First-principles data

Compound & Symmetry & Theory & Result & experiment \\
\hline
CoInTeO₅ & P2₁ & r2SCAN+U+rVV10 & calculated density 6.72 g/cm3; decomposition energy ΔEd (compound minus competing phases) 66 meV/atom & - \\
B₆O & R-3m & PBEsol & calculated density 2.64 g/cm3; decomposition energy ΔEd (compound minus competing phases) -41 meV/atom & density = 2.601 g/cm³ \\
La₂AlCr₂N₅ & Cmcm & r2SCAN & heat of formation -1.1 eV atom⁻¹ & - \\
KAu3GeS4 & Pbca & r2SCAN & calculated density 5.94 g/cm3; E_coh 3.50 eV atom⁻¹ & - \\
V₂(CN₂)N₂ & C2/m & r2SCAN & theoretical band gap 0.3 eV & - \\
double perovskite Cs₂NaBiBr₆ & - & HSEsol & heat of formation -1.5 eV atom⁻¹ & - \\
AlSi₂Bi & P1 & r2SCAN+rVV10 & heat of formation 0.1 eV atom⁻¹ & - \\
ZrW2O7 & P63mc & r2SCAN+rVV10 & volume 14 A^3/atom & - \\